Computed values

crystal, symmetry, functional, result
La3HfN4, Pmn21, r2SCAN meta-GGA, average QTAIM atomic volume of La 23.3 Å3; average QTAIM atomic volume of Hf 13.6 Å3; average QTAIM atomic volume of N 18.7 Å3
Ni5CuIn2, "Pbam, no. 55", r2SCAN meta-GGA, average Bader charge of Ni -0.19 e; average Bader charge of Cu -0.08 e; average Bader charge of In 0.53 e